Formula & System & Theory & Remark & Hole effective mass (harmonic mean over directions) [m0] \\
\hline
TiNiGe half-Heusler & under 12 GPa & PBEsol & doubtful & 0.880 \\